Simulation summary

Formula	Method	Distance to the nearest S atom (at the easiest hop's saddle) [Å]	Height above the clean surface's outermost atom (at the easiest hop's saddle) [Å]	Bader charge (at the easiest hop's saddle) [e]	Magnitude of its Hirshfeld spin moment (at the easiest hop's saddle) [μB]
single Rh adatom on 1L-WS₂	r2SCAN+rVV10	2.25	1.52	0.28	0.91